Simulation summary

Crystal, Symmetry, Method, Result
tetragonal CoIrZn, I4mm, r²SCAN, magnetisation 0.72 T; spin polarisation at Fermi level -12 %
monoclinic Ta4W5Mo4, C2/m, r²SCAN, unscreened plasma energy of free electrons 6.21 eV; least unscreened plasma energy over polarisations 5.90 eV; lowest plasmon 15.38 eV; plasmonic quality −ε1/ε2 at 633 nm 0.09; sunlight absorbed by an opaque piece 35 %; daylight through a 10 nm film 18 %
hexagonal La3AlVS7, P6_3, r²SCAN, shear modulus 30.0 GPa; Young's modulus 77.1 GPa; Poisson ratio 0.28; density 4.33 g/cm³; hydrostatic bulk modulus 58.2 GPa; universal anisotropy index 1.1
tetragonal Mg30NiFeO32, P4/mmm, r2SCAN+U, net moment 0.03 μB per atom
tetragonal CaMnCoP2, I-4m2, HSE, calculated band gap 0.00 eV
monoclinic BaGa7, C2/m, r²SCAN, plasma frequency 4.63 eV; rms Fermi velocity 8.34 ×10⁵ m/s; resistivity times mean free path 20.8 ×10⁻¹⁶ Ω m²; lowest plasma frequency 3.59 eV; highest plasma frequency 6.19 eV; resistivity times mean free path along best axis 13.0 ×10⁻¹⁶ Ω m²
tetragonal La5CuIn4, P4/mmm, r²SCAN, states at the Fermi level 0.77 per eV per atom
La7HgBr12, R-3, r2SCAN+rVV10, volume 33.9 Å³ per atom
orthorhombic Au4Sn3Bi, Cmmm, r²SCAN, width of hyperbolic range 0.00 eV; mean interband ε2 from 800 to 2500 nm 37
trigonal Li2Sr3Tl, P-3m1, r²SCAN, mean Bader basin volume (Li) 5.4 Å³; mean Bader basin volume (Sr) 27.7 Å³; mean Bader basin volume (Tl) 83.0 Å³
monoclinic Li2TiS3, C2/m, r2SCAN shifted to the HSE06 gap, refractive index at 589 nm (perpendicular to the ab plane) 3.54; refractive index at 589 nm (along a) 4.80; refractive index at 589 nm (along b) 4.84
monoclinic NaPb2BiSe4, P2/m, HSE, calculated band gap 0.46 eV